Au3SbS3 (R3c), Au vacancy, in the growth that favours it most | r²SCAN with HSE06 band edges | formation energy for E_F in the middle of the band gap: 0.48 eV
calcium orthostannate (Imma), oxygen self-interstitial, in the growth that favours it most | r²SCAN with HSE06 band edges (remark: further charges may be stable) | formation energy for E_F in the middle of the band gap: 1.40 eV
La4N2Se3 (C2/c), interstitial hydrogen atom, in the growth that favours it most | r²SCAN+rVV10 with HSE06 band edges | formation energy for E_F in the middle of the band gap: 0.21 eV
SrAgScTe3 (Pnma), Te vacancy, site 4c at 0.4 0.25 0.06, in the growth that favours it most | r²SCAN+rVV10 with HSE06 band edges (remark: further charges may be stable) | formation energy for E_F in the middle of the band gap: 2.92 eV
Ba2Y(CO3)2F3 (Pbcn), potassium incorporated on the barium sublattice, in the growth that favours it most | r²SCAN with HSE06 band edges (remark: further charges may be stable) | formation energy for E_F in the middle of the band gap: -1.09 eV
molybdenum sulfide selenide (P-6m2), nitrogen incorporated on the selenium sublattice, in the growth that favours it most | r²SCAN+rVV10 with HSE06 band edges (remark: further charges may be stable) | formation energy for E_F in the middle of the band gap: 1.18 eV
indium gallium zinc oxide (R3m), interstitial magnesium atom, in the growth that favours it most | r²SCAN with HSE06 band edges (remark: further charges may be stable) | formation energy for E_F in the middle of the band gap: -0.07 eV
ordered GeSe0.5S0.5 (P21/m), nitrogen incorporated on the sulfur sublattice, in the growth that favours it most | r²SCAN+rVV10 with HSE06 band edges (remark: further charges may be stable) | formation energy for E_F in the middle of the band gap: 1.80 eV
M-fergusonite lutetium niobate, nitrogen incorporated on the oxygen sublattice, site 8f at 0.25 0.03 0.79, in the growth that favours it most | r²SCAN with HSE06 band edges | formation energy for E_F in the middle of the band gap: 1.92 eV
Zn2SnSe4 (I-4), vacancy on the tin sublattice, in the growth that favours it most | r²SCAN+rVV10 with HSE06 band edges (remark: further charges may be stable) | formation energy for E_F in the middle of the band gap: 2.54 eV
ilmenite-type magnesium metastannate (R-3), aluminum incorporated on the tin sublattice, in the growth that favours it most | r²SCAN with HSE06 band edges (remark: further charges may be stable) | formation energy for E_F in the middle of the band gap: 1.35 eV
Cu2AlBSe4 (I-4), aluminum-on-boron antisite defect, in the growth that favours it most | r²SCAN with HSE06 band edges | formation energy for E_F in the middle of the band gap: 0.05 eV
Ruddlesden–Popper Ba3Sn2O7, holmium incorporated on the barium sublattice, site 4e at 0 0 0.19, in the growth that favours it most | r²SCAN with HSE06 band edges | formation energy for E_F in the middle of the band gap: 0.51 eV
Nb2PS10 (P21212), Se on S's site, site 4c at 0.17 0.11 0.6, in the growth that favours it most | r²SCAN+rVV10 with HSE06 band edges | formation energy for E_F in the middle of the band gap: 0.17 eV
HgCd2SeS2 (Cmc21), terbium incorporated on the mercury sublattice, in the growth that favours it most | r²SCAN+rVV10 with HSE06 band edges | formation energy for E_F in the middle of the band gap: 0.65 eV
Hg2GeSiAs4 (I-4), lithium incorporated on the mercury sublattice, site 2c at 0 0.5 0.25, in the growth that favours it most | r²SCAN+rVV10 with HSE06 band edges | formation energy for E_F in the middle of the band gap: 0.11 eV
Cu2ScGaO4 (P-3m1), silicon incorporated on the gallium sublattice, in the growth that favours it most | r²SCAN with HSE06 band edges | formation energy for E_F in the middle of the band gap: 2.37 eV
cubic barium zirconate, vacancy on the barium sublattice, in the growth that favours it most | r²SCAN with HSE06 band edges | formation energy for E_F in the middle of the band gap: 0.35 eV
SrSn3S4 (Pm), nitrogen incorporated on the sulfur sublattice, site 1b at 0.82 0.5 0.46, in the growth that favours it most | r²SCAN+rVV10 with HSE06 band edges | formation energy for E_F in the middle of the band gap: 1.60 eV
Cu6TaNbSe8 (F-43m), vacancy on the selenium sublattice, site 16e at 0.62 0.62 0.62, in the growth that favours it most | r²SCAN with HSE06 band edges | formation energy for E_F in the middle of the band gap: 3.13 eV
ZrNBr (R-3m), N vacancy, in the growth that favours it most | r²SCAN+rVV10 with HSE06 band edges (remark: further charges may be stable) | formation energy for E_F in the middle of the band gap: -0.41 eV
Ga3O3(PO4) (R3m), vacancy on the oxygen sublattice, site 9b at 0.23 0.77 0.2, in the growth that favours it most | r²SCAN with HSE06 band edges (remark: further charges may be stable) | formation energy for E_F in the middle of the band gap: 0.30 eV
ordered GaSb0.75As0.25 (P-43m), antimony-on-arsenic antisite defect, in the growth that favours it most | r²SCAN+rVV10 with HSE06 band edges (remark: Its formation energy is below zero at every Fermi level, so either the crystal takes up this defect in bulk, or a competing phase that would limit it isn't listed) | formation energy for E_F in the middle of the band gap: -0.15 eV
kyanite (Al2SiO5), phosphorus incorporated on the silicon sublattice, site 2i at 0.21 0.7 0.07, in the growth that favours it most | r²SCAN with HSE06 band edges | formation energy for E_F in the middle of the band gap: 0.48 eV
α-beryllium chloride (Ibam), oxygen incorporated on the chlorine sublattice, in the growth that favours it most | r²SCAN+rVV10 with HSE06 band edges | formation energy for E_F in the middle of the band gap: 1.89 eV
lanthanum diarsenide (P21/c), vacancy on the arsenic sublattice, site 4e at 0.46 0.15 0.67, in the growth that favours it most | r²SCAN+rVV10 with HSE06 band edges (remark: further charges may be stable) | formation energy for E_F in the middle of the band gap: 1.89 eV
LiAg2PS4 (I-42m), As on S's site, in the growth that favours it most | r²SCAN with HSE06 band edges | formation energy for E_F in the middle of the band gap: 1.50 eV
chalcopyrite MgSnAs2, tin self-interstitial, in the growth that favours it most | r²SCAN+rVV10 with HSE06 band edges (remark: further charges may be stable) | formation energy for E_F in the middle of the band gap: 2.46 eV
zinc-blende BP (F-43m), Si on B's site, in the growth that favours it most | r²SCAN with HSE06 band edges (remark: further charges may be stable) | formation energy for E_F in the middle of the band gap: 1.37 eV
double perovskite barium indium niobate, indium-on-barium antisite defect, in the growth that favours it most | r²SCAN with HSE06 band edges | formation energy for E_F in the middle of the band gap: 1.83 eV
1T-zirconium diselenide (P-3m1), aluminum incorporated on the zirconium sublattice, in the growth that favours it most | r²SCAN+rVV10 with HSE06 band edges | formation energy for E_F in the middle of the band gap: 0.73 eV
HgBeS2 (I-42d), chlorine incorporated on the sulfur sublattice, in the growth that favours it most | r²SCAN with HSE06 band edges (remark: further charges may be stable) | formation energy for E_F in the middle of the band gap: 0.43 eV